First-principles data

orthorhombic TiSn₃O₈ (Immm) by r²SCAN0 (remark: doubtful: it includes the strain energy of another functional's geometry) -> energy of mixing from SnO2 and TiO2 in the P42/mnm structure 23.75 meV/atom